Calculated properties

Ta2O4Se [C2/m], at 6 GPa / PBEsol / lattice constant a 8.674 Å / lattice constant b 7.368 Å / lattice constant c 5.634 Å / density 5.939 g/cm³ / mean distance to the nearest neighbour 1.960 Å
Li₃PS₄ [I4̄2m], P = 5 GPa / PBEsol (remark: doubtful) / lattice constant a 5.426 Å / lattice constant c 9.282 Å
TiZr3O8 [I4/mmm] / r2SCAN / lattice constant a 5.023 Å / lattice constant c 10.04 Å / density 5.894 g/cm³ / mean distance to the nearest neighbour 2.145 Å / shortest distance from Ti to its first shell of neighbours 2.130 Å / longest distance from Ti to its first shell of neighbours 2.130 Å
ordered Zr₀.₅Ti₀.₅O₂ [P4̄m2] / PBE / lattice constant a 3.516 Å / lattice constant c 5.273 Å / density 5.173 g/cm³ / mean distance to the nearest neighbour 1.992 Å [experiment: Zr0.5Ti0.5O2 (orthorhombic, Pbcn): density = 5.15 g/cm³ (theoretical density from unit cell)]